Task: estimate the a dielectric-dependent hybrid with spin–orbit coupling result for a LaSc₀.₇₅Al₀.₂₅O₃/Ba₀.₅Ca₀.₅Zr₀.₂₅Hf₀.₇₅O₃ heterostructure, (001) orientation, at the in-plane lattice constant of SrZr₀.₇₅Sn₀.₂₅O₃.
Answer: band offset VBM(first layer) − VBM(second layer) 0.565 eV, calculated bandgap of the first layer 6.18 eV and calculated bandgap of the second layer 5.91 eV

Task: estimate the a dielectric-dependent hybrid with spin–orbit coupling result for a β-Ga₁.₇₅Al₀.₂₅O₃/β-Al₀.₅In₀.₂₅Ga₁.₂₅O₃ heterostructure, (001) orientation, at the in-plane lattice constant of β-Ga₂O₃ (remark: this method failed a lab check: barrier for holes).
Answer: band offset VBM(first layer) − VBM(second layer) -0.0757 eV